Calculated properties

orthorhombic Al₃Mo [Immm], partner: Mg(0001) | r2SCAN+rVV10 | work of adhesion to Mg(0001) by r2SCAN+rVV10: 1.67 J/m² | wetting ratio with Mg(0001) by r2SCAN+rVV10: 1.18 | energy of the interface with Mg(0001) by r2SCAN+rVV10: 0.41 J/m²